Simulation summary

## In on Al's site near the interface of amorphous Al2O3 on amorphous In3GaZn2O8, 5.3 Å into the amorphous Al2O3 from interface 1, at a site bonded to 5 O, Fermi level at the VBM of amorphous In3GaZn2O8, against tetragonal In and fcc Al
DFT-HSE06 results
remark: one site in one model; a hybrid's energy for a metal is a doubtful reference; not checked against measurements
formation energy for a defect charge of 0: 4.71 eV

## CH3CCH3 adsorbed on Mo/Si-terminated tetragonal MoSi2(110)
optB88-vdW//rev-vdW-DF2 results
remark: the same calculation in rev-vdW-DF2 missed its lab check
formation energy (reference species: CH4(g), H2(g)): 1.83 eV

## SiHI2 on the Si-terminated IrSi(011) surface (axes b < a < c) with a precoverage of 5.1 F per nm², in-plane cell area 1.57 nm²
RPBE//rev-vdW-DF2 results
remark: the same calculation in rev-vdW-DF2 missed its lab check on clean surfaces
energy of formation from HI(g), SiH4(g) and H2(g): -1.61 eV

## interstitially incorporated C close to where the Al2O3 film meets the 4H-SiC(0001) substrate, 1.1 Å into the amorphous Al2O3 from interface 1, the Si face, (0001), of 4H-SiC against Al2O3, bonded to 1 Al + 2 O at charge +2, bonded to 3 Al + 1 O at charge -2, Fermi level at the VBM of 4H-SiC, against graphite
DFT-r2SCAN results
remark: one site in one model; not checked against measurements
formation energy for a defect charge of +2: 2.29 eV

## interstitial O near the Si(001)/SiO2 interface, 0.1 Å into the amorphous SiO2 from interface 1, bonded to 2 Si at charge 0, Fermi level at the VBM of Si, against O2 molecules
DFT-r2SCAN results
remark: one site in one model; not checked against measurements
formation energy for a defect charge of 0: -4.42 eV

## V_O defect in amorphous In-Mg oxide, In/Mg = 5/1, site-averaged (5 sites, 4 In per O site), EF = CBM, vs ½O2
DFT-HSE06 results
remark: a learned potential made the glass; not checked against measurements; some of its traps are shallow in r2SCAN, and may ionise in a larger cell
energy of formation for charge state 0: 3.24 eV

## Ga vacancy near the interface of coherently strained Al0.25Ga0.75N on GaN(0001), 1.6 Å into the Al0.25Ga0.75N from interface 1, the Ga face, (0001), of GaN against Al0.25Ga0.75N, at a site bonded to 4 N, Fermi level at the VBM of GaN, against α-Ga
DFT-HSE06 results
remark: one site in one model; a broken-symmetry spin state; a hybrid's energy for a metal is a doubtful reference; not checked against measurements
formation energy for a defect charge of +1: 7.14 eV

## Ni(cyclo[CCHCHCHCH]) adsorbed on Al-terminated NiAl(100)
r2SCAN+rVV10//rev-vdW-DF2 results
remark: the same calculation in rev-vdW-DF2 missed its lab check
E_f [reference phases: Ni(s), CH4(g), H2(g)]: 4.84 eV